compound & symmetry & system & method & remark & result \\
\hline
SrLaMnTaO6 & Pc & - & r2SCAN+U and HSE06 & signs depend on the cell's orientation & e11 -0.29 C/m2; e12 -0.04 C/m2; e13 -0.08 C/m2; e15 0.18 C/m2; e24 -0.33 C/m2; e26 -0.16 C/m2 \\
NaEr(PO4)F & C2/m & hole transport & DFT-HSE06 & The holes are so heavy that they may hop rather than move in bands, which the calculation assumes & thermoelectric power (TEP) at 900 K with doping of 1e+18 per cubic centimetre 893 μV K⁻¹; thermoelectric power (TEP) at 900 K with doping of 1e+19 per cubic centimetre 695 μV K⁻¹; thermoelectric power (TEP) at 900 K with doping of 1e+20 per cubic centimetre 497 μV K⁻¹; thermoelectric power (TEP) at 900 K with doping of 1e+21 per cubic centimetre 298 μV K⁻¹ \\
CaAl4Te7 & Pmn21 & at 300 K & r2SCAN+rVV10 & - & ω at 50% κph accumulation (100 nm grains) 34 cm-1; ω at 90% κph accumulation (100 nm grains) 93 cm-1 \\
ZnInAsTe & R3m & - & r2SCAN+SOC & The undoped crystal's own electrons and holes change the coefficient by 10 μV/K or more up to 10¹⁸ per cm³ at 600 K and up to 10¹⁹ at 900 K, and the second set's often at heavier doping and lower temperature too. Those values hang on the gap, and on giving electrons and holes the same relaxation time. r2SCAN usually makes a gap too narrow. HSE06 gives these bands a gap of 0.81 eV & intrinsic electrical conductivity divided by the relaxation time at 300 K 7e-05 ×10¹⁸ per Ω m s; intrinsic electrical conductivity divided by the relaxation time at 600 K 0.024 ×10¹⁸ per Ω m s; intrinsic electrical conductivity divided by the relaxation time at 900 K 0.21 ×10¹⁸ per Ω m s \\
Rb3Co(CN)6 & P21/c & hole transport & r2SCAN+SOC & The holes are so heavy that they may hop rather than move in bands, which the calculation assumes & thermoelectric power (TEP) at 300 K with doping of 1e+18 per cubic centimetre 749 μV K⁻¹; thermoelectric power (TEP) at 300 K with doping of 1e+19 per cubic centimetre 551 μV K⁻¹; thermoelectric power (TEP) at 300 K with doping of 1e+20 per cubic centimetre 352 μV K⁻¹; thermoelectric power (TEP) at 300 K with doping of 1e+21 per cubic centimetre 152 μV K⁻¹ \\
Al2CS & P-4m2 & - & HSE06+SOC & - & thermoelectric power of the undoped crystal at 600 K with density-of-states scattering -952 μV K⁻¹; thermoelectric power of the undoped crystal at 900 K with density-of-states scattering -678 μV K⁻¹ \\
palladium chromium oxide PdCrO2 & R-3m & - & r2SCAN+U & - & avg. on-site spring constant k of Pd 204 N/m; avg. on-site spring constant k of Cr 381 N/m; avg. on-site spring constant k of O 278 N/m \\
strontium bismuth oxide SrBiO3 & C2/m & - & HSE06+SOC & - & 600 K intrinsic carrier concentration 6.1e+15 per cm³; 900 K intrinsic carrier concentration 2.7e+17 per cm³ \\